According to r2SCAN+rVV10, the reaction N2H4 → NHNH2* + H* (dissociative adsorption) on bare W(110) (1.13 nm² cell) has a ZPE correction to the activation barrier, relative to the adsorbed state of -0.18 eV, a zero-point vibrational contribution to the energy of the activated complex, relative to the separated reactants of -0.10 eV, a ZPE correction to the adsorption energy of the unreacted adsorbed state of 0.09 eV and a ΔE_ZPE of the product state, referenced to the separated reactants of -0.06 eV.